Sn diffusion along the coincidence interface of Cu(111) with Al-terminated α-Al2O3(0001), matched at 13:4 surface cells, rotated by 13.9°, Al2O3 strained by -4.2% and -4.2% by GGA-PBEsol (remark: the same calculation in r2SCAN missed its lab check; an idealized interface; the cell's two interfaces act on each other across the thin layer) -> energy of the substitutional Sn above the most stable state of Sn there 0.25 eV
wurtzite ZnO (space group P6$_{3}$mc), complex formed by the Zn vacancy and a N dopant on an O site, net spin moment: 2 μB for charge -1, 1 μB for charge -2 by DD-r²SCAN (remark: one charge is never the lowest (negative U); from an extrapolated curve; such barriers missed their lab check, and real ones can be far lower) -> classical capture barrier from the configuration-coordinate curves (hole capture at charge -2) 0.74 eV
AlN(0001) with 75% of the surface Al atoms terminated by OH and 25% by H$_{2}$O, after replacement of 9.0 OH/nm² with Br, surface area of 1.00 nm² per cell by rev-vdW-DF2//r²SCAN+rVV10 (remark: a rebuilt layer, which a real surface needn't reach; the polar slab has an unscreened field; the starting surface has a lower form) -> shift of the vacuum level from the unmodified surface (against the potential deep in the slab) 1.76 eV
(111) face of bare aluminum, ordered monolayer of the sulfonic acid C18H38O3S (R-SO3H → RSO3* + ½ H2, R = octadecyl) by BEEF-vdW on rev-vdW-DF2 geometries (remark: this kind of calculation missed its lab check) -> packing density with the lowest energy per molecule (out of 3.63, 4.15 and 4.84) 3.63 molecules/nm²
amorphous In-Ga-Zn oxide (In:Ga:Zn = 2:1:2), O atom (bonded to 2 In and 1 Ga; 3.64 Å from the defect) at an O vacancy (charge 0; the missing O was bonded to 1 In, 1 Ga and 1 Zn; nearest metals Ga at 1.7 Å, Zn at 1.8 Å, Zn at 2.6 Å, In at 2.9 Å and Ga at 3.7 Å) by r²SCAN (remark: such values missed their lab check; a learned potential made the glass) -> quadrupole coupling C_Q of ¹⁷O 5.75 MHz, field-gradient asymmetry η 0.29
an O vacancy with added 2 H near the interface of Si4O5N2 on Si(001), 0.6 Å into the amorphous Si4O5N2 from interface 1 by HISS (remark: one site in one model; one charge is only metastable; the same calculation in HSE06 missed its lab check) -> transition level above valence band of Si (+2/+1) -0.12 eV, transition level above valence band of Si (+2/0) -1.05 eV, transition level above valence band of Si (+1/0) -1.97 eV
ferroelectric orthorhombic HfO$_{2}$, complex formed by an O self-interstitial and a Zr dopant on a Hf site, charge +1, spin 1/2, about C1 symmetry, nucleus: O with 3 Hf at 2.06 to 2.15 Å, 2.54 Å from the atom with the most spin by HSE06 (remark: this charge is never the stable one; the electron may be partly the host's own) -> isotropic ¹⁷O hyperfine coupling a -8.49 MHz, axial ¹⁷O hyperfine coupling b (A∥ = a + 2b) -6.28 MHz, quadrupole coupling eQVzz/h of ¹⁷O 2.48 MHz, field-gradient asymmetry η 0.30, net spin on the atom (in its Voronoi cell) 0.035 electrons, net s spin on the atom (in its PAW sphere) 0.001 electrons
near-interfacial In_i defect in an a-HfO$_{2}$/a-In$_{3}$GaZn$_{2}$O$_{8}$ stack, 0.5 Å into amorphous HfO$_{2}$ from interface 1, bonded to 5 O at charge +3 and to 5 O + 1 Zn at charge +1 by r²SCAN (remark: one site in one model; shallow levels aren't counted; includes a wider rearrangement of the stack; the defect moves or rebonds away from this site) -> stable charge across the gap of amorphous In3GaZn2O8 3 e
phosphosilicate glass with one P to eight Si (modelled as Si32P4O74), reaction P-O + H2S → P-SH + H-O of one molecule with one P-O bond, at one 1.56 Å bond picked as typical, with the attacked P bonded to 4 O, and the leaving O to 1 P and 1 Si at an angle of 153° to the bond by rev-vdW-DF2 on r²SCAN+rVV10 geometries (remark: not checked against measurements; the glass is a bond-switching model) -> energy of the molecule beside the bond before it reacts (relative to the free gas and the empty glass) 0.46 eV
reaction Ru(chd)(CO)3* → Ru(chd)(CO)2* + CO* on Ru(10-15) precovered with 5.9 CO per nm², 1.69 nm² cell, chd: 1,3-cyclohexadiene by r²SCAN+rVV10//rev-vdW-DF2 (remark: the same calculation in rev-vdW-DF2 missed its lab check on clean surfaces' barriers; any barrier to entering the layer is left out) -> energy of the transition state relative to the gas-phase reactant -4.29 eV
rearranged form of hydroxylated hexagonal La2O3(0001), with OH, after replacing 5.0 OH per nm² by Br, reaction OH(surface) + 1/2 Br2(g) → Br(surface) + 1/2 O2(g) + 1/2 H2(g), 1.20 nm² cell by RPBE//r²SCAN+rVV10 (remark: not checked against measurements; a rebuilt layer, which a real surface needn't reach) -> mean reaction energy (from zero up to this coverage) 1.07 eV
beta-Si$_{3}$N$_{4}$, complex formed by a Mg dopant on a Si site and an Al dopant on a Si site, most stable configuration of each charge state by HSE06 (remark: not checked against measurements) -> relaxation volume (charge -1, Fermi level at the valence band top) 11.0 Å³, relaxation volume (charge -1, Fermi level at the conduction band bottom) 8.8 Å³, slope of the formation energy with tensile biaxial strain in the (001) plane (charge -1, Fermi level at the valence band top) -375 meV/%, slope of the formation energy with tensile strain under uniaxial stress along [100] (charge -1, Fermi level at the valence band top, minimum over orientations) -162 meV/%, slope of the formation energy with tensile strain under uniaxial stress along [100] (charge -1, Fermi level at the valence band top, maximum over orientations) -70 meV/%
(101) surface of α-cristobalite SiO$_{2}$ with a single-silanol density of 4.9 nm⁻², etch step (*O)3Si(CH3) + Cl(g) → (*O)3Si(CH2•) + HCl(g) (Cl• taking H), simulation cell of 1.63 nm² by rev-vdW-DF2//r²SCAN+rVV10 (remark: r2SCAN+rVV10 missed its lab check on barriers; semilocal DFT tends to lower or remove radicals' barriers; without the halogen atom's spin-orbit coupling) -> transition-state energy (relative to the separated reactants) -0.34 eV
elementary step Al(CH$_{3}$)$_{2}$Cl* + * → Al(CH$_{3}$)Cl* + CH$_{3}$* on Rh(100) by harmonic transition-state theory on RPBE//rev-vdW-DF2 (remark: it probably has a faster way to split; the saddle is mainly another motion than the bond's breaking) -> log10 of the forward rate constant in s⁻¹ (200 °C) 12.9, log10 of the forward rate constant in s⁻¹ (300 °C) 12.8, log10 of the forward rate constant in s⁻¹ (400 °C) 12.8, log10 of the backward rate constant in s⁻¹ (300 °C, per site at unit coverages) 8.6, log10 of the reaction probability per collision from the gas (300 °C) 0.0
gallium zinc oxide (amorphous, 1 Ga per 1 Zn), O atom (neighbours Ga at 1.83 Å (which has 4 O), Ga at 1.83 Å (4 O), Zn at 2.05 Å (5 O)), defect-free, melt-quenched sample 1, broadened by 1 eV, energy scale aligned to the experimental peak of ZnO by LAK with a full core hole on r²SCAN geometries (remark: such values missed their lab check; a learned potential made the glass) -> onset of the O K-edge absorption (where the cross-section reaches 0.25 Mb) 532.46 eV, centroid of the O K-edge absorption (over 528 to 548 eV) 538.64 eV, peak energy of the O K-edge absorption (1st of 3 peaks) 535.4 eV, peak energy of the O K-edge absorption (2nd of 3 peaks) 537.9 eV, peak energy of the O K-edge absorption (3rd of 3 peaks) 541.0 eV
TiSi (titanium silicide) (space group Pnma), Ta$_{\mathrm{i}}$ diffusion, setting with b shortest and a longest by RPBE on r²SCAN geometries (remark: not checked against measurements) -> migration barrier (within the (100) plane) 1.71 eV, migration barrier (in all three dimensions) 1.77 eV, solution energy at the highest saddle (against bulk Ta) 6.95 eV